Calculations on Ta<sub>2</sub>Ru<sub>5</sub>Co (#123) (+3% biaxial strain in the (100) plane) with LDA yield a density of electronic states g(E) within roughly 0.2 eV on either side of the Fermi level of 1.201 states/eV per atom.
Calculations on ordered LuW<sub>0.5</sub>Mo<sub>0.5</sub> (#99) with PBEsol yield a volume per atom of 20.7 A^3/atom.